rVV10 predicts that a calcium substitutional on scandium (Ca<sub>Sc</sub>) (8-fold site) in Sc<sub>5</sub>Si<sub>3</sub> (P6<sub>3</sub>/mcm) (1 in 30) (remark: doubtful: it includes the strain energy of another functional's geometry) has a ΔE<sub>sub</sub> of 1.12 eV. DFT-r2SCAN predicts that Al<sub>3</sub>Ga<sub>2</sub>Mg<sub>2</sub> (C2/m) has a density of states within about 0.2 eV of the Fermi energy of 0.264 states/eV per atom. DFT-PBEsol predicts that neutral antisite Ni on the S sublattice (next to 1 Co, 1 Cu and 2 Ni) in CuCoNiS4 (Imma, #74) (28-site supercell, all Δμ = 0 relative to the elemental phases) has an E<sub>f</sub> of 2.28 eV. r2SCAN+D4 predicts that Cd5B3O9F (Cm) has a theoretical maximum gap around the Fermi energy of 2.262 eV and a theoretical electronic gap between occupied and empty levels of 2.262 eV. DFT-r2SCAN gives Ge<sub>8</sub>IrPd<sub>4</sub>Pt (P-1) a theoretical band gap of 0.00 eV. DFT-HSE06 gives a copper substitutional on cadmium (Cu<sub>Cd</sub>) (next to 4 Se) in Cd<sub>4</sub>HgS<sub>3</sub>Se<sub>2</sub> (Cm) (1 in 12) a theoretical maximum gap around the Fermi energy of 0.902 eV and a theoretical electronic gap between occupied and empty levels of 0.000 eV. DFT-PBEsol predicts that a neutral gallium interstitial (Ga<sub>i</sub>) in Ga<sub>6</sub>Rh<sub>4</sub>Sr (P-6m2) (33-atom cell, from the pure elements) (remark: doubtful) has an E<sub>f</sub> of 1.78 eV. DFT-r2SCAN predicts that an AuIn<sub>4</sub>PdSr<sub>2</sub>(010) slab (Amm2) (11.4 Å film) has a surface energy σ of 0.89 J m-2. r2SCAN+rVV10 gives an antimony substitutional on gallium (Sb<sub>Ga</sub>) in hexagonal gallium nitride (1 in 18) a ΔE<sub>sub</sub> of 4.94 eV. DD-PBE0 predicts that Sr3PbTe4 (P4/mmm) has a theoretical maximum gap around the Fermi energy of 1.909 eV and a theoretical electronic gap between occupied and empty levels of 1.909 eV. HSEsol predicts that a CdEuPb(11-20) slab (P6<sub>3</sub>mc) (5.0 Å film) has an ionization energy of 3.66 eV. SG4 predicts that Mg3BeC2 (Pn-3m) has a birefringence (n<sub>e</sub> − n<sub>o</sub>) of 0.000.